Calculated properties

According to rVV10, Mg2CdHgSe4 in Pm (on the lattice of Mg2CdHgTe4) has a theoretical band gap of 0.5 eV.

At the r2SCAN meta-GGA level, 9R-barium ruthenate (-3.6% uniaxial deformation along [11-20]) (remark: doubtful: the average over energy may be far from the value at the Fermi level itself, and can even change the other way) shows a N(E) within ~0.4 eV of E_F of 0.575 states/eV per atom.

At the HSE06 hybrid DFT level, Nb4Au3 intermetallic in P6/mmm, no. 191 shows a C44 of 77.33 GPa, a ν_H of 0.346, a longitudinal wave velocity of the polycrystalline aggregate of 4.645 km/s, a S-wave velocity of the polycrystalline material of 2.255 km/s and a Debye temperature derived from elastic moduli of 289.3 K.

According to DFT (PBEsol), Ba4Pt2ZnCuSb4 in Imm2, no. 44 has a heat of formation of -0.8 eV per atom.

According to PET-OMAD-S (machine-learned potential), Ta2PdSi2 (tantalum palladium silicide) in Immm, no. 71 has a Voigt–Reuss–Hill shear modulus of 90.17 GPa, an isotropic Young's modulus in the Voigt–Reuss–Hill (VRH) scheme of 235.1 GPa, a ν_H of 0.304, a longitudinal wave velocity of the polycrystalline aggregate of 5.232 km/s, a S-wave velocity of the polycrystalline material of 2.777 km/s and a Debye temperature derived from elastic moduli of 375.5 K.

According to MACE-MPA-0 (machine-learned potential), CaAg2GeSi in I4mm, no. 107 (remark: without LO-TO splitting) has an ω_max(Γ) of 329 1/cm.

At the HSE06 hybrid DFT level, NaRhGa intermetallic in P4/nmm, no. 129 shows a compression modulus of 33 GPa.

According to HSE06 hybrid DFT, lutetium(III) selenide in R-3c, no. 167 has a theoretical band gap of 2.9 eV.

At the PET-OMat-S (machine-learned potential) level, Cs2CaMgAs2 (cesium calcium magnesium arsenide) in P-4m2, no. 115 shows a heat of formation of -0.8 eV per atom.

According to r2SCAN meta-GGA, Ga2AlP2As in P3m1, no. 156 (+2.4% (0001) biaxial strain) has a theoretical band gap of 1.4 eV.

According to DFT (PBEsol), CrRu5 in Cmmm has a Debye temperature derived from elastic moduli of 542.4 K.

According to TM, TlVOBr3Cl in P1, no. 1 has a theoretical minimum direct band gap of 0.545 eV.

According to DFT (PBEsol), Ca2NiAuN (calcium nickel gold nitride) in P4/mmm, no. 123 has a Voigt–Reuss–Hill shear modulus of 46.25 GPa, an isotropic Young's modulus in the Voigt–Reuss–Hill (VRH) scheme of 117.7 GPa, a C11 of 144.0 GPa, a C12 of 29.24 GPa, a C13 of 49.85 GPa and a C33 of 274.3 GPa.

At the TM level, zinc blende manganese telluride (remark: not the ground state) shows a net magnetization of 2.5 μB/atom.

According to DFT (PBEsol), NaNiCl3 (sodium nickel chloride) in R-3, no. 148 (remark: doubtful) has a conduction-band effective mass of 4.87 mₑ.

According to HISS, BaTiAs2 (barium titanium arsenide) in P63/mmc, no. 194 (+3.6% (0001) biaxial strain) (remark: doubtful) has a N(E) within ~0.2 eV of E_F of 0.120 states/eV per atom.

At the mBEEF level, ScGaAl2N4 (scandium gallium aluminum nitride) in Pmm2, no. 25 (+2% (001) biaxial strain) shows an energy relative to the unstrained structure of 5.887 meV per atom and an average of the two in-plane principal stresses (tension taken as positive) of 4.500 GPa.

According to PET-OMAD-S (machine-learned potential), AgAl3P2Se2 in P-4m2, no. 115 has a cell volume per atom of 22 Å3/atom.

At the DFT-LDA level, LiMgGaO3 (lithium magnesium gallium oxide) in Imm2, no. 44 (remark: doubtful: it includes the strain energy of another functional's geometry) shows a heat of formation of -2.5 eV per atom.

At the r2SCAN meta-GGA level, LaNbO4 in I41/a (-1.5% uniaxial strain along [001]) shows an energy relative to the unstrained structure of 1.344 meV per atom and a longitudinal stress in uniaxial tension (+) or compression (−) of -2.033 GPa.

According to DFT (PBEsol), CoNiCuSn2 intermetallic in P3m1, no. 156 has a theoretical band gap of 0.0 eV.

At the HSE06 hybrid DFT level, NiCo2SiGe in P-6m2, no. 187 (under 3 GPa pressure) shows a theoretical band gap of 0.0 eV.

At the DFT (PBEsol) level, In4GaP3As2 in R3m, no. 160 (+1.5% uniaxial deformation along [11-20]) (remark: without LO-TO splitting) shows an ω_max(Γ) of 324 1/cm.

At the HSE06+BSE level, beryllium sulfide in P-3m1, no. 164 (-1% (0001) biaxial strain) shows a ground-state direct-exciton binding energy of 0.611 eV, an energy of the lowest optically active exciton of 5.471 eV and a n at 589 nm including e–h interaction of 2.334.